First-principles data

crystal & symmetry & system & functional & result \\
\hline
La$_{10}$Ge$_{3}$As$_{3}$ & P31m, no. 157 & neutral lanthanum vacancy (V$_{La}$) (next to 3 As, 3 Ge and 8 La), supercell size: 48 atoms & r2SCAN+SOC & electronic density of states near the Fermi level (within about 0.4 eV) 0.898 states/eV per atom \\
MgAg$_{2}$Cu & Fmmm, no. 69 & - & DFT-LDA & electronic density of states near the Fermi level (within about 0.4 eV) 0.290 states/eV per atom \\
A15 V$_{3}$Pt & Pm$\bar{3}$n, no. 223 & hafnium-on-vanadium substitution (Hf$_{V}$), 1 in every 24 substituted & DFT (PBEsol) & electronic density of states near the Fermi level (within about 0.4 eV) 1.198 states/eV per atom \\
V$_{6}$Cr$_{7}$ & R$\bar{3}$m, no. 166 & molybdenum-on-vanadium substitution (Mo$_{V}$) (15-fold site), 1 in every 24 substituted & HSE06 hybrid DFT & electronic density of states near the Fermi level (within about 0.4 eV) 0.611 states/eV per atom \\
AuCu$_{7}$Sn$_{8}$ & P2/m, no. 10 & - & DFT (PBEsol) & electronic density of states near the Fermi level (within about 0.4 eV) 0.332 states/eV per atom \\
LaAu3In4 & P4/mmm & Pt substituting for Au (5-fold site), 1 in 12 & r2SCAN+SOC & electronic density of states near the Fermi level (within about 0.4 eV) 0.415 states/eV per atom \\
orthorhombic LaTiO3 & Pnma & - & SG4 & electronic density of states near the Fermi level (within about 0.4 eV) 0.479 states/eV per atom \\
L21 MnRu$_{2}$Sb & - & cobalt-on-manganese substitution (Co$_{Mn}$), 1 in every 8 substituted & LDA (VWN) & electronic density of states near the Fermi level (within about 0.4 eV) 0.691 states/eV per atom; spin polarisation in the vicinity of the Fermi level 58.40 %; net spin magnetisation per cell 30.41 μB; maximum atom-resolved spin moment 3.425 μB \\
Hf$_{2}$GeSb & R3m, no. 160 & lead-on-antimony substitution (Pb$_{Sb}$), 1 in every 13 substituted & TM & electronic density of states near the Fermi level (within about 0.4 eV) 0.541 states/eV per atom \\
Fe$_{5}$GaAl$_{2}$ & I4/mmm, no. 139 & - & HSE12s & electronic density of states near the Fermi level (within about 0.4 eV) 0.174 states/eV per atom; spin polarisation in the vicinity of the Fermi level 22.53 %; maximum atom-resolved spin moment 2.901 μB \\
ZrSe & Cmcm, no. 63 & - & HSE06 hybrid DFT & electronic density of states near the Fermi level (within about 0.4 eV) 0.297 states/eV per atom; G$_{H}$ 78.99 GPa; Young's modulus E in the Hill approximation 197.1 GPa; Poisson's ratio (Hill) 0.248; polycrystalline longitudinal elastic wave velocity v$_{l}$ 5.711 km/s; isotropic aggregate V$_{S}$ 3.308 km/s \\
Ta$_{3}$NbC$_{2}$N$_{2}$ & P$\bar{6}$m2, no. 187 & - & DFT (PBEsol) & electronic density of states near the Fermi level (within about 0.4 eV) 0.497 states/eV per atom \\
Nb7Mo & P4/mmm & neutral Nb vacancy (site 2 of 4), 32-atom cell & mBEEF & electronic density of states near the Fermi level (within about 0.4 eV) 1.212 states/eV per atom \\
SrCo$_{2}$Al$_{9}$ & P6/mmm, no. 191 & iron-on-cobalt substitution (Fe$_{Co}$), 1 in every 4 substituted & WC & electronic density of states near the Fermi level (within about 0.4 eV) 0.286 states/eV per atom \\
Fe$_{3}$PtNi$_{8}$ & P2/m, no. 10 & neutral iron antisite on the nickel site (Fe$_{Ni}$) (site 4 of 5), supercell size: 24 atoms & r2SCAN meta-GGA & electronic density of states near the Fermi level (within about 0.4 eV) 0.633 states/eV per atom; spin polarisation in the vicinity of the Fermi level -57.20 %; net spin magnetisation per cell 32.87 μB; maximum atom-resolved spin moment 3.179 μB \\
BaCuAs & P63/mmc & neutral Cu interstitial, 24-atom cell & SG4 & electronic density of states near the Fermi level (within about 0.4 eV) 0.302 states/eV per atom \\